First-principles data

A 2D sheet of monoclinic SnPtS₄ [P2/m] (1 layer) was studied in DFT-LDA, where its VBM depth below vacuum equals 6.25 eV.
Within GGA-PBE, the (010) surface of ZrRuP [Pnma] (5.8 Å film) is found to have a work function φ of 4.10 eV.
Within optB88-vdW, GaInAlN3 [C2/m] is found to have an average volume per atom of 10.6 Å³/atom.
Within LAK, the (112̄0) face of CuPt-type InAlP₂ (6.1 Å film) is found to have an electron affinity χ of 4.70 eV.
The (112̄0) face of CuPt-ordered AlGaAs₂ (10.0 Å film) was studied in HSE06@PBE, where its VBM depth below vacuum equals 5.49 eV.
Sb on the Si site in monoclinic ScInSi₂O₇ [C2] (1 in 6) was studied in GGA-PBE (remark: doubtful: it includes the strain energy of another functional's geometry), where its substitution energy equals 6.47 eV.
Within HSEsol, a neutral Ge vacancy (next to 1 Ge and 3 Si) in triclinic SiGe [P1] (36-atom cell) (remark: doubtful) is found to have a total spin moment ms of the cell of 2 μB.
Within GGA-PBEsol, Y₂MgSe₄ spinel is found to have an average volume per atom of 27.4 Å³/atom.
A sheet of InSbSeTe2 [R3m] (3 layers) was studied in MACE-MPA-0+D3(BJ) (machine-learned potential), where its cleaving energy equals 0.47 J m⁻².
Neutral Se on the Te site (next to 3 W) in trigonal NbWSe₂Te₂ [P3m1] (24-atom cell) was studied in r²SCAN+rVV10, where its mean density of states in a window of roughly ±0.4 eV centred on EF equals 0.421 states/eV per atom.
Cd on the Si site in tetragonal SiAl₇ [P4/mmm] (1 in 8) was studied in MACE-MPA-0 (machine-learned potential), where its substitution energy equals 0.18 eV.
Within r²SCAN, trigonal Mg₂ZnO₃ [P3̄m1] is found to have a cell length a of 2.991 Å and a unit-cell parameter c of 7.306 Å.
Al on the Ge site (site 2 of 2) in trigonal Ge₃N₄ [P31c] (1 in 12) was studied in PBE+D3(BJ) (remark: doubtful), where its total spin moment ms of the cell equals 0.000 μB and its max. atomic spin moment ms equals 0.000 μB.
Within GGA-PBE, the (010) face of CrB-type YGe (10.8 Å film) is found to have a mean density of states in a window of roughly ±0.2 eV centred on EF of 0.569 states/eV per atom.
cubic CsRbSnI₆ [F4̄3m] was studied in LDA (VWN) (remark: doubtful: it includes the strain energy of another functional's geometry), where its enthalpy of mixing ΔH_mix from the Fm3̄m end members Cs₂SnI₆ and Rb₂SnI₆ equals 0.290 meV per atom.
Within MACE-MPA-0 (machine-learned potential), the (100) surface of InGa2P2Sb [I-4m2] (8.2 Å film) is found to have a surface formation energy of 0.50 J m⁻².
Co on the Ti site in O3-NaTiO₂ (1 in 7) was studied in GGA-PBE (remark: doubtful), where its degree of spin polarisation around EF equals 56.17 %, its total spin moment ms of the cell equals 5.995 μB and its max. atomic spin moment ms equals 2.044 μB.
Within GGA-PBE, the (001) face of tetragonal AgZr₂ [I4/mmm] (12.1 Å film) is found to have a mean density of states in a window of roughly ±0.2 eV centred on EF of 1.426 states/eV per atom.
tetragonal TaNbAl₆ [P4/mmm] was studied in GGA-PBE, where its cell length a equals 3.854 Å and its unit-cell parameter c equals 8.601 Å.
Within PW91, GaAlO3 [Cm] is found to have an average volume per atom of 10.3 Å³/atom.
Within GGA-PBE, the (101̄1) face of hexagonal GeSb₂Te₄ (11.2 Å film) is found to have a surface formation energy of 0.22 J m⁻².
A film with its surfaces parallel to the (112̄0) planes of CaAlSi (about 10 Å thick (on the ordered crystal's own axes), with Cd for the outermost Ca) was studied in GGA-PBEsol, where its work function φ equals 4.66 eV.
Within DFT-LDA, the (010) face of orthorhombic Ni₂GeSi [Pmc2₁] (17.2 Å film) (remark: doubtful: it includes the strain energy of another functional's geometry) is found to have a surface formation energy of 2.32 J m⁻².
Within GGA-PBEsol, the (100) face of t-HfO₂ (8.9 Å film) is found to have a surface formation energy of 1.65 J m⁻².